Simulation summary

According to PBE+D3(BJ), monoclinic Ta$_2$N$_2$PF [No. 7] has a mean distance from the F site to its first shell of neighbours of 2.122 Å.